First-principles data

- hexagonal Y$_3$PtPd$_2$In$_3$ [P-62m, hexagonal]: r²SCAN N(E) within ~0.2 eV of E$_F$ 0.718 states/eV per atom
- tetragonal VNi$_2$Zn [P4/mmm, tetragonal], (110) surface, thickness t = 5.4 Å: GGA-PBEsol theoretical energy gap 0.00 eV
- hexagonal Mg$_4$Pt$_2$GaGe [P-6m2, hexagonal], (11-20) surface, thickness t = 4.4 Å: HSE N(E) within ~0.2 eV of E$_F$ 0.457 states/eV per atom
- trigonal Ca$_2$Au$_6$Sb [P-3m1, trigonal], (10-10) surface, thickness t = 11.0 Å: HISS E$_{vac}$ − E$_F$ 3.81 eV
- tetragonal La$_2$Rh$_4$ZnGa$_3$ [P-4m2, tetragonal]: rev-vdW-DF2 N(E) within ~0.4 eV of E$_F$ 0.492 states/eV per atom
- RhCoZnGa [F-43m]: r2SCAN+rVV10 N(E) within ~0.4 eV of E$_F$ 0.470 states/eV per atom
- Sn4BiTe5 [R-3m], neutral Bi-on-Te antisite (site 3 of 3), 30-atom cell: SOGGA11 N(E) within ~0.4 eV of E$_F$ 0.366 states/eV per atom
- trigonal Zr$_3$Ta$_2$AlC$_2$ [P3m1, trigonal], (11-20) surface, thickness t = 6.3 Å: r²SCAN mean nearest-neighbour (NN) spacing 2.310 angstrom, slab thickness between the outermost nuclei 4.971 angstrom, smallest interatomic separation 2.071 angstrom
- orthorhombic MoRu$_6$Al$_5$ [Immm, orthorhombic], (001) surface, thickness t = 6.3 Å: r²SCAN E$_{vac}$ − E$_F$ 4.70 eV
- orthorhombic Sc$_4$CdAg [Cmmm, orthorhombic]: MACE-MPA-0 (machine-learned potential) ΔE$_{mix}$ vs. I4/mmm Sc$_2$Cd and I4/mmm Sc$_2$Ag 10.46 meV per atom
- orthorhombic NbMoTi$_2$O$_8$ [C222, orthorhombic]: LDA magnetic moment 0.21 Bohr magnetons per atom
- rhombohedral Ta$_2$Nb$_2$MoSe$_{10}$ [R3m, rhombohedral], neutral vacancy on the Se sublattice (V$_{\mathrm{Se}}$) (site 8 of 10), 45-atom supercell, elemental reference states: PET-OMat-S (machine-learned potential) (remark: doubtful: it includes the strain energy of another functional's geometry) formation energy 2.66 eV